Computed values

Crystal & Symmetry & Case & Functional & Remark & Isotropic part of the ⁴⁷Ti hyperfine tensor [MHz] & ⁴⁷Ti anisotropic hyperfine coupling b (A∥ = a + 2b) [MHz] \\
\hline
rutile TiO2 & P42/mnm & Cr on Ti's site, charge -1, spin 3/2, about D2h symmetry, nucleus: Ti with 6 O at 1.93 to 2.02 Å, 3.54 Å from the atom with the most spin, mean of 4 alike & DD-PBE0 on HSE06 geometries & hardly checked against measurements for such a metal & -0.46 & -0.16 \\